First-principles data

- amorphous form of InGaZnO4, Zn atom (with a share of the trapped electrons; neighbours O at 2.02, 2.05 and 2.09 Å; nearest metal Ga at 2.38 Å; 1.51 Å from the defect) at an O vacancy (charge 0; the missing O was bonded to 1 In, 1 Ga and 2 Zn; nearest metals Zn at 1.5 Å, Ga at 2.0 Å, Zn at 2.3 Å, In at 2.9 Å and Ga at 3.3 Å): LAK on r²SCAN geometries (remark: such values missed their lab check; a learned potential made the glass; the sign means little, as η is near 1) C_Q(⁶⁷Zn) 20.5 MHz, quadrupolar asymmetry 0.88